First-principles data

crystal & symmetry & case & method & remark & local Arrhenius slope −kB ∂ln D/∂(1/T) at 300 °C for net-transport, non-tracer D of V within the basal plane [eV] & base-10 logarithm of the in-plane (basal) diffusion coefficient of V for net transport rather than tracer motion, in cm²/s, at 100 °C & base-10 logarithm of the in-plane (basal) diffusion coefficient of V for net transport rather than tracer motion, in cm²/s, at 300 °C & base-10 logarithm of the in-plane (basal) diffusion coefficient of V for net transport rather than tracer motion, in cm²/s, at 400 °C \\
\hline
Al3V & I4/mmm, #139 & D0_22 structure, 0.2 at.% excess V & PBEsol + transition-state theory with r2SCAN vibrations & the same calculation in r2SCAN missed its lab check on diffusion in compounds; a lower path may exist & 2.30 & -35.1 & -24.3 & -21.3 \\